First-principles data

We ran r2SCAN+rVV10 on X2-lutetium monosilicate and found that its elongation of the equilibrium shape is 1.12, its flatness of the equilibrium shape is 1.11, its share of the equilibrium shape on its main form of face is 20 %, its mean surface energy of the equilibrium shape is 1.49 J/m², its formation energy of a 5 nm particle is -3.519 eV per atom and its sphericity of the equilibrium shape is 0.92.
When TaTe2 (tantalum(IV) telluride) in C2/m, #12 is calculated with r2SCAN+D4, the elongation of the equilibrium shape is 1.16, the flatness of the equilibrium shape is 2.2, the share of the equilibrium shape on its main form of face is 42 %, the mean surface energy of the equilibrium shape is 0.34 J/m², the formation energy of a 5 nm particle is -0.338 eV per atom and the sphericity of the equilibrium shape is 0.82.
When monoclinic barium bismuth oxide in C2/m, #12 is calculated with r2SCAN+rVV10, the elongation of the equilibrium shape is 1.06, the flatness of the equilibrium shape is 1.05, the share of the equilibrium shape on its main form of face is 15 %, the mean surface energy of the equilibrium shape is 0.83 J/m², the formation energy of a 5 nm particle is -1.965 eV per atom and the sphericity of the equilibrium shape is 0.95.
When V2TaC in Cmcm, #63 is calculated with r²SCAN, the elongation of the equilibrium shape is 1.02, the flatness of the equilibrium shape is 1.14, the share of the equilibrium shape on its main form of face is 18 %, the mean surface energy of the equilibrium shape is 3.15 J/m², the formation energy of a 5 nm particle is -0.151 eV per atom and the sphericity of the equilibrium shape is 0.96.
When Y3O in R-3c, #167 is calculated with r²SCAN (remark: with most of the surface rearranged), the elongation of the equilibrium shape is 1.08, the flatness of the equilibrium shape is 1, the mean surface energy of the equilibrium shape is 0.96 J/m² and the formation energy of a 5 nm particle is -1.336 eV per atom.
We ran r²SCAN on V13S24 in C2/m, #12 and found that its elongation of the equilibrium shape is 1.11, its flatness of the equilibrium shape is 1.57, its share of the equilibrium shape on its main form of face is 24 %, its mean surface energy of the equilibrium shape is 0.30 J/m², its formation energy of a 5 nm particle is -1.033 eV per atom and its sphericity of the equilibrium shape is 0.86.
We ran r²SCAN on Pd13Ni3 in Amm2, #38 and found that its elongation of the equilibrium shape is 1.01, its flatness of the equilibrium shape is 1.01, its mean surface energy of the equilibrium shape is 1.61 J/m² and its formation energy of a 5 nm particle is 0.188 eV per atom.
When CdGe11Te12 in P3m1, #156 is calculated with r2SCAN+D4, the elongation of the equilibrium shape is 1.